First-principles data

La_Y in Mg1 Sc4 Y1 (space group P4/mmm) (1/4 substitution) was studied in hybrid DFT (HSE06), where its DOS near EF (about ±0.4 eV) equals 1.143 states/eV per atom.

Br2 I1 Ti1 (space group Cmcm) was studied in DFT (LDA) (remark: doubtful: the cell's symmetry or starting geometry may have kept it from a lower structure), where its DOS near EF (about ±0.4 eV) equals 1.193 states/eV per atom, its spin polarization near the Fermi level equals 11.56 % and its maximum site-projected spin moment equals 0.121 μB.

Within DFT (r2SCAN), Nb1 S8 V2 W1 (space group P3m1) is found to have a DOS near EF (about ±0.4 eV) of 0.253 states/eV per atom, a spin polarization near the Fermi level of -40.65 % and a maximum site-projected spin moment of 0.972 μB.

Within DFT (PBEsol), Mo_Ti in Ba2 Fe1 O6 Ti1 (space group Fm3̄m) (1/4 substitution) is found to have a DOS near EF (about ±0.4 eV) of 0.270 states/eV per atom, a spin polarization near the Fermi level of 7.45 %, a net spin magnetization integrated over the cell of 16.58 μB and a maximum site-projected spin moment of 3.314 μB.

Neutral V_Ta (site 3 of 3) in C1 N3 Nb2 Ta6 (space group P2/m) (24 atoms/cell) was studied in MS1, where its DOS near EF (about ±0.4 eV) equals 0.410 states/eV per atom.

Within DFT (r2SCAN), Zn_Cu in Co1 Cu1 Ni1 Ti1 (space group Pmmm) (1/8 substitution) is found to have a DOS near EF (about ±0.4 eV) of 0.518 states/eV per atom.

Within hybrid DFT (HSE06), neutral V_Te in La1 Sb1 Te1 Y1 (space group R3m) (28 atoms/cell) is found to have a DOS near EF (about ±0.4 eV) of 0.378 states/eV per atom.

Neutral v_Ti in Ti2 V2 W3 (space group R3̄m) (28 atoms/cell) was studied in r2SCAN+rVV10, where its DOS near EF (about ±0.4 eV) equals 1.167 states/eV per atom.

Within DFT (PBEsol), In_Sn in Au2 Ba1 Sn1 (space group P6₃/mmc) (1/8 substitution) is found to have a DOS near EF (about ±0.4 eV) of 0.505 states/eV per atom.

Al1 Pt1 Ti1 (space group P6₃/mmc) was studied in DFT (r2SCAN), where its DOS near EF (about ±0.4 eV) equals 0.695 states/eV per atom.

Within HISS, N_O in anti-CdI2-type dititanium monoxide (5.56% N substitution) is found to have a DOS near EF (about ±0.4 eV) of 0.228 states/eV per atom.

ordered ScTe₀.₂₅Se₀.₇₅ (space group Pmmm) was studied in r2SCAN+rVV10, where its DOS near EF (about ±0.4 eV) equals 0.628 states/eV per atom.

Neutral V_Hf (site 2 of 2) in Al2 Hf3 In1 Ni1 Rh2 (space group Cm) (27 atoms/cell) was studied in DFT (r2SCAN), where its DOS near EF (about ±0.4 eV) equals 0.555 states/eV per atom.

Within BLYP, a neutral N interstitial in Sc2TiZnN (space group P4/mmm) (30-atom cell) is found to have a DOS near EF (about ±0.4 eV) of 0.561 states/eV per atom.

Neutral Al_Ga in Al4 Ga1 Pt1 (space group Fddd) (24 atoms/cell) was studied in hybrid DFT (HSE06), where its DOS near EF (about ±0.4 eV) equals 0.218 states/eV per atom.

As1 Sc3 Te3 (space group P2₁/m) was studied in DFT (PBEsol), where its DOS near EF (about ±0.4 eV) equals 0.255 states/eV per atom.

Neutral V_Ba in Ba4 Ge1 P1 (space group P4/mmm) (24 atoms/cell) was studied in hybrid DFT (HSE06) (remark: doubtful: the average over energy may be far from the value at the Fermi level itself, and can even change the other way), where its DOS near EF (about ±0.4 eV) equals 0.426 states/eV per atom.

Within hybrid DFT (HSE06), Al1 Ga6 La1 (space group P4/mmm) is found to have a DOS near EF (about ±0.4 eV) of 0.288 states/eV per atom.

Within HISS, antiperovskite La₃InO (space group Pm3̄m) is found to have a DOS near EF (about ±0.4 eV) of 0.504 states/eV per atom.

Ti2GaN (space group P63/mmc) was studied in DFT (LDA), where its DOS near EF (about ±0.4 eV) equals 0.435 states/eV per atom.

Co3Si (space group Fm-3m) was studied in DFT (r2SCAN), where its DOS near EF (about ±0.4 eV) equals 0.660 states/eV per atom, its spin polarization near the Fermi level equals -49.20 % and its maximum site-projected spin moment equals 1.808 μB.

Within hybrid DFT (HSE06), ordered LaFeSi₀.₅Ge₁.₅ (space group Pm) is found to have a DOS near EF (about ±0.4 eV) of 0.358 states/eV per atom.

C2 Nb2 Ti1 (space group C2/c) was studied in DFT (r2SCAN), where its DOS near EF (about ±0.4 eV) equals 0.500 states/eV per atom.

Within DFT (r2SCAN), Br_Te in Pt1 Se1 Te1 (space group C2/m) (1/12 substitution) is found to have a DOS near EF (about ±0.4 eV) of 0.346 states/eV per atom.

Cl_Se in 2H-niobium(IV) selenide (1/16 substitution) was studied in r2SCAN+D3(BJ) (remark: doubtful: the cells may differ in a second way, such as a distortion that only some of them made, so their differences needn't come from the stated change), where its DOS near EF (about ±0.4 eV) equals 0.574 states/eV per atom.

Within DFT (r2SCAN), Cd substituting for In (site 1 of 5) in In5AlN4As2 (space group P3m1) (1 in 15) is found to have a DOS near EF (about ±0.4 eV) of 0.143 states/eV per atom.

Sb substituting for Bi in La3Sn4Bi (space group I4/mcm) (1 in 4) was studied in hybrid DFT (HSE06), where its DOS near EF (about ±0.4 eV) equals 0.458 states/eV per atom.

Neutral V_Au (site 1 of 3) in Ag1 Al3 Au4 Ca2 (space group P4̄m2) (30 atoms/cell) was studied in DFT (PBEsol), where its DOS near EF (about ±0.4 eV) equals 0.418 states/eV per atom.

Within DFT (PBEsol), Li_Mg in Mg2 Ni1 Pt9 (space group P4/mmm) (1/8 substitution) is found to have a DOS near EF (about ±0.4 eV) of 0.953 states/eV per atom, a spin polarization near the Fermi level of -0.56 % and a maximum site-projected spin moment of 0.372 μB.

Ag_Mo in Mo1 N1 Ta1 (space group P4/nmm) (25% Ag substitution) was studied in DFT (LDA), where its DOS near EF (about ±0.4 eV) equals 0.438 states/eV per atom.

Ge4 Ni3 Ti1 Y2 (space group P4̄m2) was studied in hybrid DFT (HSE06), where its DOS near EF (about ±0.4 eV) equals 0.326 states/eV per atom.

Zn_Ge (next to 4 Ge, 1 Nb, 5 Si and 4 Ti) in Ge5 Nb1 Si3 Ti3 (space group P2) (1/15 substitution) was studied in DFT (r2SCAN), where its DOS near EF (about ±0.4 eV) equals 0.336 states/eV per atom.